Computed values

## Y2Pd2Ga3 [C2/m], neutral Pd vacancy (V_Pd), 28-atom supercell, referenced to the pure elements
HSE06 results
remark: doubtful: it includes the strain energy of another functional's geometry
energy of formation: 2.37 eV

## Hf3Ta4NbC8 [Cm], neutral Ta vacancy (site 4 of 4), 48-atom cell, from the pure elements
MACE-MPA-0 (machine-learned potential) results
energy of formation: 4.32 eV

## Cs2Cu3HfF12 [R-3m], neutral interstitial F (F_i), 36-atom supercell, referenced to the pure elements
HSE06 results
remark: not the ground state; doubtful: it includes the strain energy of another functional's geometry
energy of formation: 0.56 eV

## Cs2TiBr5I [I4mm], neutral Ti vacancy, 36-atom cell, from the pure elements
PET-OMat-S+D3(BJ) (machine-learned potential) results
energy of formation: 5.82 eV